Calculated properties

r²SCAN+rVV10 on r²SCAN geometries gives the recoil ejection of SiBr3(SiH) from the surface of initially bare Si(100), with buckled dimers (p(2×2)), then modified (added HBr: 6.8 per nm²) (kick along the outward normal to the group SiBr3(SiH) as a whole, which has 2 Si-Si bonds to the surface and whose Si lies 3.10 Å below the highest atom, 1.18 nm² cell at 0 K) (remark: the same calculation in r2SCAN missed its lab check on differences between elements' cohesive energies) a single-point removal energy of neutral SiBr3(SiH) with no geometry optimization of 5.10 eV. r²SCAN predicts that the recoil ejection of N from the surface of initially bare Cu(110), then modified (added N: 11.2 per nm²) (kick along the outward normal to the N atom, which has 4 N-Cu bonds to the surface and is outermost, 0.72 nm² cell at 0 K) (remark: this method missed its lab check on differences between elements' cohesive energies) has a rigid dissociation energy for loss of neutral N (no atoms relaxed) of 5.52 eV. r²SCAN gives the recoil ejection of HF from the surface of β-Si3N4(0001) with 6.0 NH2 and 6.0 NH per nm², after adding 1.3 HF per nm² (kick along the outward normal to the group HF as a whole, which has no covalent bonds to the surface and whose F lies 0.94 Å below the highest atom, 1.50 nm² cell at 0 K) (remark: not checked against measurements) a single-point removal energy of neutral HF with no geometry optimization of 1.50 eV. PBEsol on r²SCAN geometries predicts that the recoil ejection of H2O from the surface of HCl-dosed clean amorphous HfO2, 7.5 HCl/nm² (kick along the outward normal to the group H2O as a whole, which has no covalent bonds to the surface and whose O lies 0.14 Å below the highest atom, 1.19 nm² cell at 0 K) (remark: not checked against measurements; a learned potential made the glass) has a single-point removal energy of neutral H2O with no geometry optimization of 0.74 eV. RPBE on r²SCAN geometries gives the recoil ejection of MoO2 from the surface of O-doped ML MoS2, 2.9 nm⁻² of O on S sites (kick along the outward normal to the group MoO2 as a whole with ligands that it shared with its neighbours, which has 4 Mo-S and 4 O-Mo bonds to the surface and whose Mo lies 1.66 Å below the highest atom, 1.40 nm² cell at 0 K) (remark: not checked against measurements) a single-point removal energy of neutral MoO2 with no geometry optimization of 14.63 eV. HSE06 on r²SCAN geometries predicts that the recoil ejection of AlF from the surface of fluorinated α-phase Al2O3(1-102), 8.2 terminal and 8.2 bridging fluorine atoms per square nanometre (kick along the outward normal to the group AlF as a whole, which has 3 Al-O and 2 Al-F bonds to the surface and whose Al lies 1.57 Å below the highest atom, 1.22 nm² cell at 0 K) (remark: not checked against measurements) has a single-point removal energy of neutral AlF with no geometry optimization of 11.24 eV. PBEsol on r²SCAN geometries gives the recoil ejection of NH from the surface of amorphous Si2N2O with 1.7 NH2, 3.4 OH and 3.4 NH per nm² (kick along the outward normal to the group NH as a whole, which has 2 N-Si bonds to the surface and whose N lies 1.94 Å below the highest atom, 1.18 nm² cell at 0 K) (remark: not checked against measurements; a learned potential made the glass) a single-point removal energy of neutral NH with no geometry optimization of 7.68 eV. PBEsol on r²SCAN geometries gives the recoil ejection of O from the surface of bare hexagonal La2O3(0001) (kick along the outward normal to the O atom, which has 3 O-La bonds to the surface and is outermost, 1.20 nm² cell at 0 K) (remark: not checked against measurements; may be of another electronic state than r2SCAN's) a rigid dissociation energy for loss of neutral O (no atoms relaxed) of 10.26 eV. r²SCAN+rVV10 on r²SCAN geometries predicts that the recoil ejection of ZnF from the surface of (10-10) surface of wurtzite ZnO, originally clean, then F-substituted (O replaced by 2 F, 4.5 per nm²) (kick along the outward normal to the group ZnF as a whole with ligands that it shared with its neighbours, which has 1 Zn-O, 4 Zn-F and 1 F-Zn bonds to the surface and whose Zn lies 0.88 Å below the highest atom, 1.34 nm² cell at 0 K) (remark: not checked against measurements) has a single-point removal energy of neutral ZnF with no geometry optimization of 8.63 eV. r²SCAN+rVV10 on r²SCAN geometries predicts that the recoil ejection of H from the surface of GaN(0001), with H on three in four of the top Ga atoms (kick along the outward normal to the H atom, which has 1 H-Ga bond to the surface and is outermost, 1.05 nm² cell at 0 K) (remark: not checked against measurements) has a rigid dissociation energy for loss of neutral H (no atoms relaxed) of 3.54 eV. r²SCAN predicts that the recoil ejection of N from the surface of bare tetragonal W2N(001), of the β-Mo2N type (kick along the outward normal to the N atom, which has 5 N-W bonds to the surface and is outermost, 1.46 nm² cell at 0 K) (remark: not checked against measurements) has a rigid dissociation energy for loss of neutral N (no atoms relaxed) of 8.16 eV. RPBE on r²SCAN geometries gives the recoil ejection of Cl from the surface of Cl/Al(111) at a coverage of 14.5 atoms/nm² (kick along the outward normal to the Cl atom, which has 1 Cl-Al bond to the surface and is outermost, 0.83 nm² cell at 0 K) (remark: the same calculation in r2SCAN missed its lab check on differences between elements' cohesive energies) a rigid dissociation energy for loss of neutral Cl (no atoms relaxed) of 4.63 eV.